Computed values

crystal  system  method  remark  bulk-to-segregation-site energy difference for the solute, substitutional in bulk CuAl2 as reference (negative = exothermic segregation) [eV]
Si replacing Al at the (211) twin in θ CuAl2  solute replacing Al at 1.5 Å from the GB plane, coverage of 1 atom per 0.74 nm²  r²SCAN  not checked against measurements  0.03